Crystal, Symmetry, System, Theory, Result, experimental value
CaCdO2, Pnma, -, SCAN+rVV10, conduction-band effective mass 0.29 m0, -
Sr6N2BiSb, Fm-3m, -, DFT-PBEsol, shear modulus (VRH average) 40.61 GPa; isotropic Young's modulus in the Voigt–Reuss–Hill (VRH) scheme 95.48 GPa; largest normal-mode wavenumber at the simulation cell's Brillouin-zone center 385.3 cm^-1; mixing energy relative to Sr3NBi and Sr3NSb in the Pm-3m structure 0.597 meV atom⁻¹; isotropic Poisson ratio (VRH) 0.176; longitudinal wave velocity of the polycrystalline aggregate 4.395 km s⁻¹, -
hcp Fe, P63/mmc, +1.5% shear strain between [0001] and [1-100], MEAM (force field), strain energy per atom 0.366 meV atom⁻¹; shear stress σs 0.663 GPa, -
Na-Cu-Bi compound Na2CuBi, Cmcm, -, DFT-r2SCAN, ΔEf -0.27 eV/atom, -
yttrium zirconium nitride Y2ZrN3, P-3m1, -, DFT-HSE06, lowest ω_opt(Γ) (< 0 if imaginary) 134.3 cm^-1, -
scheelite-type HfSiO4, -, +2.4% biaxial strain in the (110) plane, DFT-PBEsol, total (electronic + ionic) dielectric constant 15.8, unstrained HfSiO4 (amorphous): static permittivity = 15
hafnium vanadium iodide HfVI6, C2/m, -0.75% biaxial strain in the (0001) plane, r2SCAN+D3(BJ), unit cell dimension a 7.160 Å; cell parameter along the b axis 12.40 Å; unit cell dimension c 6.713 Å; mass per unit volume 5.521 g/cm³; mean distance to the closest neighbouring atom 2.827 Å; minimum distance from Hf to its nearest neighbors 2.840 Å, -
Ag3Au5, Amm2, -, r2SCAN+SOC, D(E) averaged from about 0.4 eV below to about 0.4 eV above EF 0.280 states/eV per atom; ΔH_mix from the P63/mmc end members Au and Ag -64.80 meV atom⁻¹, -
ZnTlAlSeTe3, P1, -, DFT (LDA), ΔEf -0.34 eV/atom, -
ordered Cd0.5Zn0.5Se, P-4m2, +2% biaxial strain in the (001) plane, Stillinger-Weber (force field), cell volume per atom 25.6 Å³/atom, -
rubidium indium thallium selenide RbIn2TlSe4, P-6m2, -, DFT-r2SCAN, total (electronic + ionic) dielectric constant 18.7, -
magnesium zinc cadmium sulfide Mg2ZnCd2S5, Imm2, -, DFT-PBEsol, compression modulus 63 GPa, -
scandium sulfide ScS2, C2/m, -, DFT-PBEsol, total (electronic + ionic) dielectric constant 14.7, -
potassium telluride KTe, Pbam, "-2.4% biaxial strain in the (001) plane, other dimensions held", DFT-r2SCAN, strain energy per atom 5.243 meV atom⁻¹; mean in-plane stress (negative in compression) -1.030 GPa, -
Bi2AsN, P4/mmm, -, DFT-PBEsol, lowest ω_opt(Γ) (< 0 if imaginary) -253.8 cm^-1, -
In2H2I3Br, Fmm2, -, DFT (LDA), theoretical smallest valence-to-conduction band gap at the same k-point 1.049 eV, -